DFT results

Task: estimate the r2SCAN+rVV10 result for the reaction C3H7Cl2OSi* + H2O → C3H8Cl2OSi + OH* at a full inhibitor layer of trichloro(propyl)silane (bound by Si(nPr)Cl3 + H* → SiC3H7Cl2* + HCl; 2.5 per nm²) on a-HfO2 with a surface OH coverage of 6.7 per nm² (A = 1.19 nm² per cell) (remark: this method missed its lab check on layers' densities and losses; one patch of a glass that a learned potential made).
Answer: transition-state energy relative to the adsorbed state 1.06 eV, ETS − E(separated reactants) 0.24 eV, reaction energy from the separated reactants to the adsorbed products 0.10 eV, ΔE_rxn (separated reactants → separated products) 0.94 eV and gaseous product desorption energy 0.83 eV

Task: estimate the DFT-HSE06 result for C on O's site next to C on O's site in monoclinic ZrO2 in P21/c (in its lowest form at each charge) (remark: the supercell may bias an open shell's anisotropy; its two charges lie on unlike sites or axes; not checked against measurements).
Answer: (+1/0) charge transition level above the VBM at -1.5% hydrostatic volume change 3.800 eV, Fermi level above EV at which the stable charge state changes between +1 and 0, with -2% biaxial strain in the (001) plane 3.633 eV, Fermi level above EV at which the stable charge state changes between +1 and 0, with +2% biaxial strain in the (001) plane 3.692 eV, defect level E(+1/0) − Ev, uniaxially stressed along [100] to -1% strain 3.633 eV and defect level E(+1/0) − Ev, uniaxially stressed along [100] to +1% strain 3.735 eV

Task: estimate the ωB97X-D3(BJ) result for gaseous Nb(NtBu)(NEt2)⁺ (doublet, rearranged, cation of: (tert-butylimido)(diethylamido)niobium).
Answer: minimum Nb-N distance 1.714 Å

Task: estimate the r2SCAN+rVV10 result for Hf0.5Zr0.5O2, tetragonal, S.G. P42/nmc, 6.25% of cation sites occupied by Ce (in-plane lattice fixed to the polar phase's (001) plane at -2% biaxial strain, most stable orientation of this phase, one Hf15Zr15Ce2O64 special quasirandom structure).
Answer: CN_eff(Ce) 7.7, mean interatomic distance from Ce to its bonded neighbors 2.279 Å, CN_eff(Hf) 6.7, mean interatomic distance from Hf to its bonded neighbors 2.134 Å, CN_eff(Zr) 7.0 and mean interatomic distance from Zr to its bonded neighbors 2.154 Å

Task: estimate the HSE06-D3(BJ)//r2SCAN+rVV10 result for the reaction O-H* + butanal → O-(butanal·H)* on amorphous WO3 with 4.1 OH per nm² (a model of tungsten's native oxide) (1.46 nm² cell) (remark: not checked against measurements; one patch of a glass that a learned potential made).
Answer: reaction energy from the separated reactants to the adsorbed products -0.87 eV

Task: estimate the RPBE//rev-vdW-DF2 result for the reaction Rh(hfac)* → Rh* + hfac* on Rh(211) (hfac: hexafluoroacetylacetonate) (remark: this method puts whole depositions too far uphill).
Answer: surface reaction energy ΔE, each adsorbate in its own cell 0.44 eV

Q: What does rev-vdW-DF2 give for the reaction CH3CH2CH2* → CH3CHCH2* + H* on Al-terminated RuAl(100)?
A: The length of the breaking C-H bond in the transition state is 2.02 Å, the rigid-slab imaginary frequency at the first-order saddle point, given as a positive number is 243 cm-1, the net charge on the adsorbate at the saddle point (Bader partitioning) is -0.88 e and the ZPVE correction to the forward barrier height is -0.14 eV.

Task: estimate the ωB97M-V//r2SCAN+rVV10 result for the reaction Cl* + H* → HCl(g) (recombinative desorption) with one atom from each of two neighbouring top atoms that aren't dimerised (SiH-Cl and SiH-H) on otherwise H-covered Si(001)-(2×1) with an in-plane strain of −3.0% (A = 2.22 nm² per surface cell) (remark: not checked against measurements).
Answer: ΔE to the non-interacting products (reaction energy) 0.93 eV, ΔE(ads. products), pre-desorption reaction energy 0.78 eV and ΔE_des of the gaseous product 0.14 eV

Task: estimate the r2SCAN+rVV10 result for O2/Co(0001), clean surface (coverage 1.19 per nm², reacted: split into 2 × O (on Co), 1 O-O bond opened) (remark: this method missed its lab check; other products may be lower).
Answer: reactive adsorption energy E_ads vs. gas-phase adsorbate (more negative = stronger binding) -5.58 eV

Q: What does transition-state theory on r2SCAN+rVV10 give for one NH3 molecule in amorphous SiN:H network in which H makes up 20% of the atoms (Si44N62H26 cell) (bottleneck geometry for a single cell: centre to nearest atom of the empty glass 1.26 Å, ring composition 8 Si and 8 N, shortest guest–glass separation H···N 1.48 Å) (remark: not checked against measurements; the glass is a bond-switching model; may hold only below about 10^0 Pa; for the intact gas, which may also react with the glass; uncertain by an order of magnitude or more; a real film may be far more permeable)?
A: The log10 P at 25 °C for that cell (dilute-gas permeability P in mol/(m·s·Pa)) is -47.4.

Q: What does DFT-HSE06 give for near-interfacial oxygen vacancy in the Al2O3/GaN(0001) system (a-Al2O3 on Ga-face GaN(0001), interface 1, 0.8 Å into the a-Al2O3, 2 Al + 1 Ga neighbours) (remark: one site in one model; this method missed its lab check)?
A: The A_iso(69Ga) of the atom with the highest spin population, q = +1 is 1492.4 MHz.

Q: What does DFT-r2SCAN give for polar orthorhombic (Pca21) ZrO2 with Nb on 6.25% of the cation sites and N on 3.12% of the anion sites (σ = 0, Zr30Nb2O62N2 SQS (one configuration), monodomain, direction 1 = longest axis, direction 3 = +P defined from the fluorite structure) (remark: not checked against measurements)?
A: The piezoelectric constant e33 is -1.57 C/m², the piezoelectric constant e31 is -2.45 C/m², the piezoelectric constant e32 is -2.21 C/m², the piezoelectric constant e15 is -0.41 C/m² and the piezoelectric constant e24 is 0.83 C/m².